Calculated properties

- monoclinic Ga3Pd4Mg2 [#12]: r2SCAN formation energy from the elements -0.6 eV/atom
- triclinic C11H11BF2O3S [#2]: r2SCAN+rVV10 elastic stiffness C45 -3.6 GPa, elastic stiffness C46 0.5 GPa, elastic stiffness C56 -1.1 GPa
- cubic Ga5Zn36Ni8 [#215]: r2SCAN gallium 4p occupation number per atom 3.1, band center ε_4p − EF of occupied Ga states -4.48 eV
- trigonal PuKCsF6 [#163]: r2SCAN+U magnetic moment at the Pu site 3.51 μ_B
- tetragonal Ir3ZrSc2 [#123]: r2SCAN (remark: metallic, and in good metals electrons carry most of the heat) Pugh's ductility index (B/G) 2.35, speed of longitudinal sound waves 4.76 km/s, shear wave velocity 2.48 km/s, Debye sound velocity vD 2.78 km/s, TD 322 K, minimum lattice thermal conductivity κ_min 0.82 W/m·K
- MoAs2O7 [P21/c]: r2SCAN+U+rVV10 oxygen 2p occupation number per atom 4.8, O 2p-band center vs. VBM (occupied states) -3.20 eV
- orthorhombic AuRhSr2 [#38]: r2SCAN rhodium 4d occupation number per atom 9.0, band center ε_4d − EF of occupied Rh states -1.07 eV, gold 5d occupation number per atom 9.8, band center ε_5d − EF of occupied Au states -4.57 eV
- LiCoPdF6 [P42nm]: r2SCAN+U valence-band hole effective mass within the ab plane 3.7 mₑ
- monoclinic PuRb2O2Br4 [#12]: HSE06 computed E_gap 2.1 eV
- orthorhombic WNbCsO6 [#74]: r2SCAN formation energy from the elements -2.6 eV/atom
- Cs2Tl3NpO6 [C2/m]: r2SCAN formation energy from the elements -1.8 eV/atom
- orthorhombic CuP2Se [#61]: r2SCAN+rVV10 elastic stiffness C11 161 GPa, elastic stiffness C12 25.6 GPa, elastic stiffness C13 24.5 GPa, elastic stiffness C22 126 GPa, elastic stiffness C23 23.0 GPa, elastic stiffness C33 52.9 GPa
- Ti4CoIr [P4/mmm]: r2SCAN N(EF) including spin-orbit coupling 0.56 per eV per atom, cohesive energy with SOC 5.44 eV/atom
- Mn2TiSi [P4/mmm]: r2SCAN Drude plasma frequency 4.14 eV, root-mean-square Fermi velocity 3.61 ×10⁵ m/s, ρ0λ product 11.6 ×10⁻¹⁶ Ω m², plasma frequency along the direction where it is lowest 3.29 eV, maximum plasma frequency 5.46 eV, ρ × λ (best axis) 8.45 ×10⁻¹⁶ Ω m²
- C5H16N2O11S2U [P-1]: r2SCAN+rVV10 elastic stiffness C45 2.5 GPa, elastic stiffness C46 -2.0 GPa, elastic stiffness C56 -0.3 GPa
- monoclinic Ti2AgSe4 [#10]: HSE06 computed E_gap 0.0 eV